DFT results

| compound | case | theory | remark | ¹¹⁵In NMR quadrupolar coupling parameter C_Q [MHz] |
|---|---|---|---|---|
| In-Zn-O in the amorphous phase (In:Zn at. ratio 2:1) | In atom (bonded to 6 O; 3.31 Å from the defect) at interstitial H (charge -1; as a hydroxyl; nearest metals Zn at 2.2 Å, In at 2.3 Å, In at 2.4 Å, In at 2.6 Å and Zn at 2.7 Å) | LAK on r²SCAN geometries | such values missed their lab check, which had only other elements; a learned potential made the glass; it may ionize in a larger cell; metals trap two of the electrons, and in HSE06 such forms are almost never as stable as charge +1; includes a lasting rearrangement of the glass | -107 |